Formula, Space group, Method, Remark, net spin moment [Bohr magnetons per atom]
Au3In20CrSe32, "Fmm2, no. 42", r²SCAN+rVV10, the magnetic order is undecided, 0.00
Mn2Pd3, "I4/mmm, no. 139", r2SCAN meta-GGA, -, 0.00
K3La(PO4)2, P21/m, r2SCAN meta-GGA, -, 0.00
Pt3Te2, "R32, no. 155", r2SCAN meta-GGA, -, 0.00
φ-Mn3Al10, -, r2SCAN meta-GGA, -, 0.00
Na2AgP, "P63/mmc, no. 194", r2SCAN meta-GGA, -, 0.00
Zr3Cu4Si2, "P-62m, no. 189", r2SCAN meta-GGA, -, 0.00
LiZnSb, F-43m, r2SCAN meta-GGA, -, 0.00
FeAg, P4/mmm, r2SCAN meta-GGA, -, 1.52
TlSr23Zr4O32, "Cmmm, no. 65", r²SCAN0, the magnetic order is undecided, 0.02
L12 HfIr3, -, r2SCAN meta-GGA, -, 0.00
BaBiSe3, "P212121, no. 19", r²SCAN+rVV10, -, 0.00
ordered In0.875Al0.125As, "F-43m, no. 216", r2SCAN meta-GGA, -, 0.00
La3ScO6, "R-3, no. 148", r2SCAN meta-GGA, -, 0.00
zinc-blende beryllium selenide, -, HSE06 hybrid DFT, -, 0.00
BiNb2O6, "C2/m, no. 12", r2SCAN meta-GGA, -, 0.00
Hf7Zr8OsO32, P1, r2SCAN meta-GGA, the magnetic order is undecided, 0.04
Zn2OS, "I-42d, no. 122", r²SCANh, -, 0.00
Si3TeS2, "P3m1, no. 156", vdW-DF3-opt2, -, 0.00
Ga15CrSi16O48, "Cm, no. 8", r2SCAN meta-GGA, the magnetic order is undecided, 0.04
Sr7CaMn4Fe4O24, R3m, r²SCAN+U, -, 0.56
Pd6Ag5Sn, "Pmmm, no. 47", r2SCAN meta-GGA, -, 0.00
CdAlSbS, "Cc, no. 9", r²SCAN+rVV10, -, 0.00
In3AsP2, "Cc, no. 9", HSE06 hybrid DFT, -, 0.00